DFT results

1. Pt₃TeS₅ (space group Cm): rVV10 bulk modulus B0 50 GPa
2. Ba₂SrMgO (space group P4/mmm): HSE06 bulk modulus B0 28 GPa
3. BaPt₃O₆ (space group Cmmm): GGA-PBEsol bulk modulus B0 187 GPa
4. Mg3Sc4Ru (space group P4/mmm): SevenNet-l3i5 (machine-learned potential) bulk modulus B0 55 GPa
5. La3As2Sb (space group P-3m1): GGA-PBEsol bulk modulus B0 66 GPa
6. Cd₃SbBr₂Cl (space group Pm): MACE-MPA-0 (machine-learned potential) bulk modulus B0 13 GPa
7. ZnScS₂ (space group R3̄m): HISS bulk modulus B0 67 GPa
8. Mg3Nb2O8 (space group C2/m): GGA-PBEsol bulk modulus B0 113 GPa
9. Ti2Mo2C3 (space group C2/m): GGA-PBEsol bulk modulus B0 245 GPa
10. Cs₃RbN₆Br₂ (space group P4): GGA-PBEsol bulk modulus B0 16 GPa
11. HfCu₄Zn (space group F4̄3m): PET-OMat-S (machine-learned potential) bulk modulus B0 132 GPa
12. Mg₄ZnCdSe₆ (space group P1): GGA-PBEsol bulk modulus B0 50 GPa
13. CuZn₃Te₄ (space group P4̄3m): r²SCAN bulk modulus B0 52 GPa
14. Na₂Li₄PSb (space group Pmm2): PBEsol+D4 (remark: doubtful: it relaxed to a cell whose proportions differ from the given one's by over 8%) bulk modulus B0 18 GPa
15. CaPb2WO6 (space group C2/m): HSEsol bulk modulus B0 115 GPa
16. YScAg₂Ge₂ (space group P3m1): SevenNet-l3i5 (machine-learned potential) bulk modulus B0 86 GPa